Computed values

compound	symmetry	case	functional	remark	result
Cd3HgZnTe5	Cm	(010) surface, 6.8 Å film	PBEsol	-	average nearest-neighbour interatomic distance 2.703 Å; slab thickness d between the centres of the outermost atoms 4.990 Å; min. internuclear distance 2.573 Å
SnSi5	P3m1	Bi_Sn, 1 in 4	r2SCAN+rVV10	doubtful: it includes the strain energy of another functional's geometry	substitution energy E_sub 1.18 eV
Ga3AlN4	Cm	-	r²SCAN	-	unit-cell parameter a 21.29 Å; lattice parameter b 3.167 Å; c-axis lattice parameter 5.485 Å; angle between the a and c axes of the conventional cell 104.9 degrees
TiVO4	Pmn21	(100) surface, 3.7 Å film	PBEsol	-	maximum atom-resolved spin moment 0.554 μB